DFT results

second intermediate formed during Si–N scission of Si(NH$_{2}$)$_{2}$(OH)-NHSiH$_{3}$ (Si3N4 cluster model) by aqueous HF, 1 further explicit water, etchant at 1 mol/L, associative path; at this point: adduct
functional: B3LYP-D4/C-PCM
Si-N distance (bond to the leaving group): 2.030 Å
Si-F distance (new bond): 1.663 Å
angle between the new bond and the bond to the leaving group: 86 degrees